{"formula": "bare m-ZrO2(001)", "case": "etch step *Zr + *OH + HBr(g) → *Zr-Br + H2O(g) (HBr turning OH into H2O; once the site has reacted with 1 HBr), simulation box with 1.07 nm² in-plane area", "xc": "HSE06-D3(BJ)//r2SCAN+rVV10", "remark": "not checked against measurements; a lower path may exist; other bonds change too; the barrier may be largely the molecule's release from another site; the path doesn't form the gaseous product; the surface is metastable, as it has a lower form", "reverse barrier (from the adsorbed products) [eV]": 1.79, "overall barrier (largest rise from any state to a later one, desorption included) [eV]": 1.34}
{"formula": "F-terminated m-HfO2(-111) (18.3 F nm⁻²)", "case": "etch step HBr(g) → Br (on 1 Hf) + H (on 1 O), with the surface's Hf-F and Hf-F formed, and O-Hf and Hf-F parted (HBr splitting its H-Br bond, starting over Hf and O), periodic surface cell, 1.31 nm² in area", "xc": "r2SCAN+rVV10", "remark": "not checked against measurements; a higher saddle may lie on the way; the saddle covers only a later part of the step; the saddle covers only part of the step; the surface is metastable, as it has a lower form", "reverse barrier [eV]": 0.05}